{"compound": "rupture of the B-O bond in the BSG cluster model B(OH)F-OSi(OH)3 by HF with HCl (aq)", "system": "3 additional explicit water molecules, 1 M preassociated etchant, associative pathway", "method": "ωB97M-V/SMD//B3LYP-D4", "remark": "this method missed its lab check; no saddle was found, so a constrained structure stands in for it", "electronic energy of transition state 3, where the boron–oxygen bond breaks and hydrogen is transferred, relative to infinitely separated reactants [kJ mol⁻¹]": -54.1}
{"compound": "AlSb", "space_group": "F-43m", "system": "Mo on Al's site, charge +1, 2 unpaired electrons, no free-carrier scattering, 1e20 defects/cm³", "method": "r²SCAN + T-matrix and Boltzmann transport", "remark": "this method missed its lab check on dopants that give free carriers; the defect's scattering is probably a little low; leaves out scattering by the defect's spin or reorientation", "lattice thermal conductivity at 300 K with defect scattering from force-constant changes only [W m⁻¹ K⁻¹]": 35.5}
{"compound": "PtAl2", "space_group": "Fm-3m", "system": "dissolved Co, rich limits set by the pure elements or spontaneous vacancies, ignoring other compounds", "method": "PBEsol on r²SCAN geometries", "remark": "the same calculation in r2SCAN missed its lab check", "activation energy for Al-vacancy-mediated diffusion at equilibrium under Pt-rich conditions, referenced to the most stable site [eV]": 2.25, "Al-rich equilibrium activation enthalpy of diffusion via V_Al, with its most stable site as the zero of energy [eV]": 6.15}
{"compound": "(100) HfF4 with one additional HfF4 unit", "system": "reaction Hf(HCOO)3* + F* + HCOOH(g) → Hf(HCOO)4* + HF(g) at the added Hf atom (originally bonded to 6 F), 1.52 nm² slab cell", "method": "HSE06-D3(BJ)//r²SCAN+rVV10", "remark": "not checked against measurements", "ligand uptake energy (negative = exothermic) [eV]": 0.36}
{"compound": "amorphous ternary oxide containing indium and gallium in a mole ratio of 1 to 5", "system": "Ga atom (bonded to 4 O at 1.80 to 1.88 Å) (the lower in coupling of 2 such), non-defective cell, melt-quench realization 4", "method": "LAK on r²SCAN geometries", "remark": "such values missed their lab check; a learned potential made the glass", "⁷¹Ga NMR quadrupolar coupling parameter C_Q [MHz]": 14.2}
{"compound": "transition state of the gas-phase abstraction Rh(EtCp)(CO)2 + Cl → Rh(cyclo[C(CH2CH2)CHCHCHCH])(CO)2 + HCl", "system": "reaction path with 2S+1 = 2", "method": "ωB97X-D3(BJ)", "imag. freq. (abs. value) [cm^-1]": 916, "Σq_Hirshfeld (atoms of reactant 1) [e]": 0.19, "total spin population on the atoms of the first reactant": 0.66}
{"compound": "Ti2CN", "space_group": "I41/amd", "system": "Li_i diffusion, ordered phase of the alloy", "method": "r2SCAN meta-GGA", "Bader atomic charge of lithium in the transition-state configuration [e]": 0.79, "m_Li at the TS [μ_B]": 0, "relaxation volume ΔV_rel at the transition state [Å^3]": 11.1, "d_min(Li-N) at the TS [angstrom]": 1.64, "d_min(Li-C) at the TS [angstrom]": 1.79, "d_min(Li-Ti) at the TS [angstrom]": 1.88}
{"compound": "freestanding anatase-phase (I41/amd) TiO2 nanosheet with (101) faces and 6 cation layers", "system": "2×1 cell, bare, 2 Nd on Ti sites and 1 O vacancy per 39 Å² cell, dopants in the middle layers", "method": "one-shot HSE06 on r²SCAN+rVV10 orbitals and geometries", "remark": "not checked against measurements; one-shot gaps come out too wide in this compound; the k-mesh can miss a band edge; 4f levels left out", "EA (higher-vacuum-level surface) [eV]": 4.27, "electron affinity (EA) on the lower-vacuum-level side [eV]": 3.80, "computed Eg (counting any surface states) [eV]": 4.14}
{"compound": "antiparallel bilayer of CdI2-type ZnBr2 on HfSe2 midway between AbC AcB and AbC BaC stacking", "system": "bottom-up stacking notation, uppercase anions, strained into a commensurate 1×1 cell", "method": "HSE06-D3(BJ) on r²SCAN+rVV10 geometries", "remark": "not checked against measurements; sensitive to the layer spacing, which this method didn't relax", "energy difference relative to the AbC AcB stacking configuration [meV per unit cell]": 22.36}
{"compound": "clean alpha-Al2O3 (0001)", "system": "ordered monolayer of the carboxylic acid C12H25NO2 (R-COOH → RCOO* + H*, R = 11-aminoundecyl, H* on a surface anion), 2.56 molecules/nm², 1 per cell", "method": "BEEF-vdW on rev-vdW-DF2 geometries", "remark": "not checked against measurements", "energy change per molecule on reaction of the gas with the uncoated surface (negative if energy is released) [eV]": -2.88}
{"compound": "CH3CH2OH(ads) → CH3CH2O(ads) + H(ads) on Me-amd-precovered (2.5 nm⁻²) Ir(111)", "system": "1.61 nm² cell, Me-amd: N,N'-dimethylacetamidinate", "method": "r²SCAN+rVV10//rev-vdW-DF2", "remark": "the same calculation in rev-vdW-DF2 missed its lab check on clean surfaces' barriers; it binds differently on the clean surface; the clean surface's cell may differ in width", "ΔETS relative to the clean surface (gas-phase reference for both) [eV]": -0.03}
{"compound": "rearranged form of bare β-Ga2O3(010), then modified (O replaced by 2 Cl: 2.9 per nm²)", "system": "recoil ejection of Cl from the surface, kick along the outward normal to the Cl atom, which has 1 Cl-Ga bond to the surface and is outermost, 1.37 nm² cell at 0 K", "method": "RPBE on r²SCAN geometries", "remark": "not checked against measurements", "neutral Cl removal energy at frozen geometry [eV]": 3.72}
{"compound": "bare GaP(110)", "system": "etch step *Ga + *PH2 + HF(g) → *Ga-F + PH3(g) (HF turning PH2 into PH3; once the site has reacted with 2 HF), 1.25 nm² cell", "method": "rev-vdW-DF2//r²SCAN+rVV10", "remark": "not checked against measurements; a better way to the gas may need less; includes a rearrangement after desorption", "energy required to desorb the volatile reaction product [eV]": 0.92}
{"compound": "thermal ALD of TaSi2 on Si-terminated TaSi2(10-12) from TaH3Cp2, then SiH4", "system": "doses: 10 Pa for 2 s then 100 Pa for 10 s, with 5 s purges", "method": "a mean-field microkinetic model on RPBE//rev-vdW-DF2 (worse than guessing on published processes)", "remark": "this model missed its lab check; the model has no sink for the precursor's carbon, so any that stays limits growth; saturation is unsure, as dense layers rebuild the surface; no growth of TaSi2; that may be false, as this functional puts deposition too far uphill", "net per-cycle Si growth at 400 °C [atoms/nm²]": 0.00, "net per-cycle Ta growth at 400 °C [atoms/nm²]": 0.00}
{"compound": "cubic Y2O3", "space_group": "Ia-3", "system": "interstitial La, in the lowest form on its migration path", "method": "r2SCAN meta-GGA", "remark": "not checked against measurements", "defect relaxation volume in charge state +3 at EF = E_VBM [Å^3]": 18.0, "relaxation volume (charge state +3, electron reservoir at the CBM) [Å^3]": 31.0}
{"compound": "the sixth transition state in the aqueous cleavage of the Si-N bond of Si(CH3)(NH2)2-NHSiH3 (a cluster model of SiCN) by HF2⁻ with NH4⁺", "system": "3 further explicit waters, etchant at 1 mol/L, its parts already together, associative path; at this point: Si-N breaks", "method": "ωB97M-V/SMD//B3LYP-D4", "Wiberg bond index of the Si–N bond to the leaving group": 0.17, "IAO partial charge of the central Si [e]": 1.77, "intrinsic atomic orbital (IAO) charge of the departing nitrogen [e]": -0.97}
{"compound": "H/AlN(0001), with the reaction site excluded from the H coverage", "system": "reaction AlCl3(g) + NH2* → NH(AlCl2)* + HCl(g) (exchange with a surface group; the two bonds swap partners) at a surface Al atom, three out of four top-layer atoms carry H, as does an Al next to the site, 1.00 nm² simulation cell", "method": "RPBE//r²SCAN+rVV10", "remark": "not checked against measurements; a higher saddle may lie on the way; a lower path may exist; no saddle was found; the surface rearranged as it relaxed", "E_act, measured from the start of the reaction coordinate [eV]": 2.41}
{"compound": "polar orthorhombic (Pca21) Hf0.5Zr0.5O2 with Cr on 18.8% of the cation sites and compensating vacancies on 4.69% of the O sites", "system": "relaxed lattice parameters and positions (zero stress), one Hf13Zr13Cr6O61 SQS, no configurational averaging", "method": "r²SCAN+rVV10", "effective CN of Cr": 5.2, "mean bond length of chromium atoms [angstrom]": 1.983, "mean bond length of hafnium atoms [angstrom]": 2.113, "mean bond length of zirconium atoms [angstrom]": 2.133}
{"compound": "Si0.5Ge0.5(100), with OH on each dimer's Si and H on its Ge, on alternate sides of the row", "system": "etch step (*GeH)(*Si)2Si(OH) + HF(g) + HF(g) → (*Si)2SiF(OH) + *GeH2 + HF(g) (HF breaking the Si-Ge dimer bond, with a second HF as the proton's relay), at the Si that starts bonded to O at 1.66, Si at 2.35, Si at 2.36 and Ge at 2.47 Å, whose 2.47 Å bond breaks, 1.22 nm² cell", "method": "rev-vdW-DF2//r²SCAN+rVV10", "remark": "r2SCAN+rVV10 missed its lab check on barriers; a higher saddle may lie on the way; one random arrangement of the alloy", "forward barrier from the adsorbed state [eV]": 1.47, "ΔE‡ measured from the separated reactants [eV]": 0.09, "ΔE‡_rev (adsorbed products → TS) [eV]": 1.83}
{"compound": "ruthenocene on a clean tungsten (110) surface", "system": "coverage 0.88 × 10¹⁴ cm⁻², molecular state", "method": "rev-vdW-DF2", "remark": "the same calculation in r2SCAN+rVV10 missed its lab check; partly dissociated, with a bond stretched by over 18%", "adsorption energy (negative if bound) [eV]": -3.69}
{"compound": "Al(C2H5)3Cl* → Al(C2H5)2Cl* + C2H5* on Al-terminated Ni2Al3(10-11)", "method": "harmonic transition-state theory on RPBE//rev-vdW-DF2", "log10 of the forward rate constant in s⁻¹ at 200 °C": 9.5, "log10 of the forward rate constant in s⁻¹ at 300 °C": 10.1, "log10 of the forward rate constant in s⁻¹ at 400 °C": 10.5, "lg(k_rev/s⁻¹) at 300 °C, site-normalised, unit coverages": 2.6}
{"compound": "non-crystalline In–Ga–Zn oxide with [In]:[Ga]:[Zn] = 2:1:1", "system": "O atom (bonded to 4 In; 2.78 Å from the defect) at an O vacancy (charge +2; the missing O was bonded to 3 In and 1 Zn; nearest metals In at 2.2 Å, In at 2.4 Å, In at 2.4 Å, Zn at 2.9 Å and Ga at 3.5 Å)", "method": "HSE06 on r²SCAN geometries", "remark": "such values missed their lab check; a learned potential made the glass; includes a lasting rearrangement of the glass", "¹⁷O quadrupolar coupling constant C_Q [MHz]": -3.18}
{"compound": "Al(CH2CHCH2)(C2H5)* → Al(CH2CHCH2)* + C2H5* on Al-terminated NiAl(100)", "method": "r²SCAN+rVV10//rev-vdW-DF2", "remark": "this method puts whole depositions too far uphill", "energy change of the surface reaction, each species adsorbed on its own [eV]": -0.18}
{"compound": "lanthanum interstitial in amorphous Ti35Al15N50", "system": "relaxed from the largest voids, site-averaged", "method": "RPBE on r²SCAN geometries", "remark": "the same calculation in r2SCAN missed its lab check; a learned potential made the glass; an estimate, as the glass settled further at some sites; single hops understate the barrier to diffusion", "insertion energy at the transition state of the easiest hop, with respect to bulk La [eV]": 1.87}